## rutile TiO2 with 2 Al_Ti and 1 V_O per 16-f.u. cell, lowest arrangement found, (100) film at -1% biaxial strain, space group Cm, the ideal rutile cell's axes, single domain at 0 K and fixed strain
LDA results
remark: the same calculation in r2SCAN+rVV10 missed its lab check; the rutile cell can't hold a distortion that may lower it; undoped rutile TiO2 comes out much too soft
mean static permittivity: 120
static permittivity normal to the film: 75.6
static permittivity along a: 75.9
static permittivity along b: 66.7
static permittivity along c: 218

## gas-phase dissociative electron attachment e⁻ + ZnEt2(thf) → ZnEt(thf) + C2H5⁻, thf: tetrahydrofuran
B2GP-PLYP-D3(BJ)//ωB97X-D3(BJ) results
remark: not checked against measurements
thermochemical threshold energy at 0 K: 3.20 eV

## the reaction PtCl* + H* → Pt* + HCl* on Si-terminated PtSi(011) (axes b < a < c)
harmonic transition-state theory on r²SCAN+rVV10//rev-vdW-DF2 results
remark: the same calculation in rev-vdW-DF2 missed its lab check on barriers; only an estimate, as no saddle converged
log10 of the forward rate constant in s⁻¹ (200 °C, per site at unit coverages): -7.8
log10 of the forward rate constant in s⁻¹ (300 °C, per site at unit coverages): -4.0
log10 of the forward rate constant in s⁻¹ (400 °C, per site at unit coverages): -1.4
log10 of the backward rate constant in s⁻¹ (300 °C, per site at unit coverages): 11.4

## β-Si3N4 (0001) with surface densities of 6.0 nm⁻² for NH2 and 6.0 nm⁻² for NH, Cl atom (in Cl4W; bonded to W; one of 4 alike) of the adsorbed product of the step N-H* + WCl5 → N-WCl4* + HCl, at a coverage of 0.67/nm²
HSE06 ΔSCF on r²SCAN+rVV10 geometries results
remark: its lab check passed, but had no case like this; the product may have lower forms
core-level Cl 2p3/2 binding energy (from the vacuum level of the adsorbate-free surface, calibrated to one measured line): 202.00 eV

## elementary step CH3C* → CH3* + C* on CoSi(100) with mixed Co/Si termination
r²SCAN+rVV10//rev-vdW-DF2 results
remark: the same calculation in rev-vdW-DF2 missed its lab check; the slab's lower magnetic state isn't used
activation barrier from the adsorbed reactant: 2.22 eV

## OH-terminated α-Al2O3(0001) with 15.3 bridging OH nm⁻², band of the antisymmetric Mo-F stretch of F bonded to Mo (mixed with the bend of OH bonded to two Al; the lower in wavenumber of 2 such; one mode per cell) at the reacting site after the step O-H* + MoF6 → O-MoF5* + HF, cell covering 1.4 square nanometres
PBEsol results
remark: not checked against measurements; the product may have lower forms; less sure, as it couples to atoms that were held; rough, from few k-points
infrared intensity (per cell, summed over both in-plane directions): 70 km/mol

## Σ51 (117)[1-10] symmetric tilt grain boundary in bcc W
r2SCAN results
remark: not checked against measurements
work of separation: 5.68 J/m²

## the gas-phase abstraction MoOCl4 + SiH3 → MoOCl3 + SiH3Cl
ωB97X-D3(BJ) results
Mo-Cl distance (reacting bond in the first reactant): 2.27 Å
Mo-Cl Mayer bond order (reacting bond in the first reactant): 1.09
Hirshfeld charge on the Mo in the first reactant: 0.82 e